First-principles data

| crystal | symmetry | functional | result |
|---|---|---|---|
| Nb8N9 | I-4m2 | r²SCAN | bulk elastic modulus 328 GPa |
| Rb$_4$Ni$_{11}$O$_{24}$ | P$\bar{1}$ | r2SCAN+U | density 4.26 g/cc; E$_{hull}$ (compound itself excluded from the hull) 64 meV atom⁻¹ |
| Li$_3$La(CN$_2$)$_3$ | R3c | r²SCAN | ΔH$_f$ -0.7 eV per atom |
| Ba$_2$LaN$_2$ | R$\bar{3}$m | r²SCAN | density 5.29 g/cc; E$_{hull}$ (compound itself excluded from the hull) 23 meV atom⁻¹; cohesive energy of the solid 4.46 eV per atom; density of states at the Fermi level 0.43 per eV per atom |